First-principles data

## monoclinic P21/c phase of Hf₀.₅Zr₀.₅O₂ with 3.12% uncompensated vacancies on the O sublattice, coherent with the (001) plane of the polar phase at +2% biaxial strain, in its own most stable orientation, one SQS supercell (Hf₁₆Zr₁₆O₆₂)
r2SCAN+rVV10 results
remark: not checked against measurements
⟨ε^S⟩, static relative permittivity: 18.7
clamped out-of-plane static permittivity, with the long and twofold axes both in the film plane: 21.4
one third of the trace of the optical dielectric tensor: 5.11
minimum principal value of the static relative permittivity tensor at fixed strain: 15.6
intermediate principal value of the clamped static dielectric tensor: 18.9
ε_max^S (static, largest principal value): 21.5

## La-doped tetragonal (P42/nmc) Hf₀.₅Zr₀.₅O₂ with La on 6.25% of cation sites and compensating vacancies on 1.56% of O sites, coherent with the (001) plane of the polar phase at -3% biaxial strain, in its own most stable orientation, one SQS supercell (Hf₁₅Zr₁₅La₂O₆₃)
DFT-PBEsol results
remark: the same calculation in r2SCAN+rVV10 missed its lab check; the tetragonal cell is distorted, and is tetragonal only on average; functionals disagree widely
⟨ε^S⟩, static relative permittivity: 55.3
out-of-plane static k value at fixed strain (4-fold axis perpendicular to the film plane): 22.9
minimum principal value of the static relative permittivity tensor at fixed strain: 21.9
intermediate principal value of the clamped static dielectric tensor: 41.9
ε_max^S (static, largest principal value): 102.1

## aluminum-doped Hf₀.₅Zr₀.₅O₂ in the polar Pca2_1 phase, Al on 6.25% of cation sites with compensating V_O on 1.56% of O sites, (111) film, biaxial strain ε = 0%, one quasi-random cation arrangement in a Hf₁₅Zr₁₅Al₂O₆₃ cell
DFT-r2SCAN results
remark: not checked against measurements
⟨ε^S⟩, static relative permittivity: 25.8
ε_zz^S (static, z along the film normal): 26.6
one third of the trace of the optical dielectric tensor: 4.76
static dielectric constant along the long a axis at fixed strain: 20.4
constant-strain static dielectric constant, b-axis component: 26.8
ε_33^S (static, polar axis c): 30.1

## MgO with the sodium chloride structure, (111) film clamped to the lattice of TiN, space group R-3m, pseudocubic axes a ≤ b ≤ c, single domain at 0 K and fixed strain
r2SCAN+rVV10 with PBEsol's Born charges and ε∞ results
remark: not checked against measurements; functionals give different space groups; r2SCAN+rVV10 misses the rise in permittivity seen in real (Be,Mg)O films
mean zero-frequency dielectric permittivity ε(0): 9.87
static dielectric constant perpendicular to the film: 9.84
static k-value in the a direction: 9.87
static ε_r along b: 9.87
static k value in the c direction: 9.87

## Al-doped tetragonal (P42/nmc) HfO₂ with Al on 12.5% of cation sites and compensating vacancies on 3.12% of O sites, stress-free, Hf₂₈Al₄O₆₂ SQS supercell, one configuration
DFT-HSE06 results
remark: the same calculation in r2SCAN+rVV10 missed its lab check; the tetragonal cell is distorted, and is tetragonal only on average
⟨ε^S⟩, static relative permittivity: 27.8
minimum principal value of the static relative permittivity tensor at fixed strain: 17.8
intermediate principal value of the clamped static dielectric tensor: 27.2
ε_max^S (static, largest principal value): 38.4

## polar orthorhombic (Pca21) HfO2 with Nd on 12.5% of the cation sites and compensating vacancies on 3.12% of the O sites, stress-free, one quasi-random Hf28Nd4O62 cell
r2SCAN+rVV10 results
remark: the polar phase is strongly distorted
⟨ε^S⟩, static relative permittivity: 24.0
static dielectric constant along the long a axis at fixed strain: 20.7
constant-strain static dielectric constant, b-axis component: 25.4
ε_33^S (static, polar axis c): 26.0

## polar Pca2₁ phase of ZrO₂ with 6.25 cat.% Ce, (001) film, biaxial strain ε = +2%, one quasi-random cation arrangement in a Zr₃₀Ce₂O₆₄ cell
DFT (LDA) results
remark: not checked against measurements
⟨ε^S⟩, static relative permittivity: 28.1
ε_zz^S (static, z along the film normal): 29.1
one third of the trace of the optical dielectric tensor: 5.67
static dielectric constant along the long a axis at fixed strain: 23.8
constant-strain static dielectric constant, b-axis component: 31.4
ε_33^S (static, polar axis c): 29.1

## vacancy-compensated Sc-doped ZrO₂ (monoclinic, P21/c) with 6.25% Sc on cation sites and 1.56% vacancies on O sites, coherent with the (111) plane of the polar phase at 0% biaxial strain, in its own most stable orientation, one SQS supercell (Zr₃₀Sc₂O₆₃)
DFT-PBEsol results
remark: not checked against measurements; the monoclinic phase is strongly distorted
⟨ε^S⟩, static relative permittivity: 27.3
static relative permittivity perpendicular to the film, strain fixed, long axis ~55° and twofold axis ~55° from the normal, normal in its acute angle: 23.6
one third of the trace of the optical dielectric tensor: 5.25
minimum principal value of the static relative permittivity tensor at fixed strain: 18.4
intermediate principal value of the clamped static dielectric tensor: 25.4
ε_max^S (static, largest principal value): 38.3

## polar Pca2₁ phase of ZrO₂ with 6.25 cat.% Ti, (001) film, biaxial strain ε = +2%, one quasi-random cation arrangement in a Zr₃₀Ti₂O₆₄ cell
r2SCAN+rVV10 results
remark: not checked against measurements
⟨ε^S⟩, static relative permittivity: 29.6
ε_zz^S (static, z along the film normal): 31.8
one third of the trace of the optical dielectric tensor: 5.12
static dielectric constant along the long a axis at fixed strain: 22.7
constant-strain static dielectric constant, b-axis component: 34.2
ε_33^S (static, polar axis c): 31.8

## anatase phase of TiO₂, single-domain C2/m phase at 0 K, (101) thin film with +3% in-plane biaxial strain, axes as in undistorted anatase, strain held fixed
DFT (LDA) results
remark: the same calculation in r2SCAN+rVV10 missed its lab check
mean zero-frequency dielectric permittivity ε(0): 62.9
static dielectric constant perpendicular to the film: 39.9
static k-value in the a direction: 44.1
static ε_r along b: 117
static k value in the c direction: 28.1

## anatase-phase TiO₂ with 4 In substituted for Ti and 2 O atoms removed in a cell of 8 formula units, lowest-energy config. found, stress = 0, SG C2/m, ideal anatase axes, a ≤ b, single domain, const. strain, T = 0 K
DFT (LDA) results
remark: the same calculation in r2SCAN+rVV10 missed its lab check; the anatase cell is partly reconstructed
mean zero-frequency dielectric permittivity ε(0): 13.5
static k-value in the a direction: 11.2
static ε_r along b: 13.9
static k value in the c direction: 15.3

## Pca2_1 HfO₂:(Al,Ge) with 12.5% Al and 6.25% Ge on the cation sublattice and 3.12% charge-compensating V_O on the O sublattice, stress-free, Hf₂₆Al₄Ge₂O₆₂ SQS supercell, one configuration
DFT-HSE06 results
remark: the polar phase is strongly distorted
⟨ε^S⟩, static relative permittivity: 23.1
static dielectric constant along the long a axis at fixed strain: 20.0
constant-strain static dielectric constant, b-axis component: 24.8
ε_33^S (static, polar axis c): 24.4